DFT results

1. subsurface H interstitial at the Ir(211) stepped surface, 1.4 hydrogen atoms per nm², in the most stable of the sites lying up to 2.15 Å under the surface: rev-vdW-DF2 (remark: this method missed its lab check on pure metals) absorption energy per H atom with respect to H₂ gas (negative when exothermic) 0.81 eV, relative energy vs. surface H 1.57 eV
2. subsurface N interstitial in NiSi(111) (Ni/Si termination), axes b < a < c, 1.3 N atoms/nm², most stable site up to 2.15 Å deep: RPBE on rescaled rev-vdW-DF2 geometries (remark: the same calculation in rev-vdW-DF2 missed its lab check on pure metals) E_abs = E(host + N) − E(host) − [E(NH₃, gas) − 3/2 E(H₂, gas)] 2.13 eV, relative energy vs. surface N 1.64 eV